compound & symmetry & system & theory & result \\
\hline
Na$_8$UO$_6$ & No. 148 & 300 K & r²SCAN+rVV10 & median speed (heat carriers along the best direction) 2.3 km/s; median lifetime (heat carriers along the best direction) 13 ps \\
Rb$_2$Ni$_3$S$_4$ & No. 69 & 600 K & r²SCAN & median speed (heat carriers along the worst direction) 1.2 km/s; median lifetime (heat carriers along the worst direction) 6.6 ps \\